CsTlInCl3 (C2/m)
functional: r²SCAN+rVV10
electron mass 21° off the [10−1] direction: 1.2 m_e
m_e*[010]: 1.3 m_e
electron mass 14° off the [101] direction: 2.1 m_e

Ag2CuPt2O6 (C2/m)
functional: DFT (r2SCAN)
m_e* (5° from [100]): 1.0 m_e
electron effective mass in a direction tilted 5 degrees from the perpendicular to the ab plane: 1.6 m_e
m_e*[010]: 2.9 m_e

CaScGaS4 (Imma)
functional: DFT (r2SCAN)
electron mass parallel to the a-axis: 0.24 m_e
electron effective mass along c: 0.28 m_e
m_e*[010]: 0.34 m_e

NaAgBi2S4 (I-4m2)
functional: DFT (r2SCAN)
electron effective mass in the ab plane: 0.15 m_e
electron effective mass along c: 1.8 m_e

Rb3CrV2O8 (P-3m1)
functional: r²SCAN+U
electron effective mass in the ab plane: 2.2 m_e
electron effective mass along c: 37 m_e

InNbTeO5(TeO3) (Pca21)
functional: DFT (r2SCAN)
electron effective mass along c: 0.55 m_e
electron mass parallel to the a-axis: 0.96 m_e

AlPaTiO6 (P-31c)
functional: DFT (r2SCAN)
electron effective mass in the ab plane: 7.7 m_e
electron effective mass along c: 6.5 m_e

K2ZrWN4 (I-4)
functional: DFT (r2SCAN)
electron effective mass in the ab plane: 0.77 m_e
electron effective mass along c: 1.9 m_e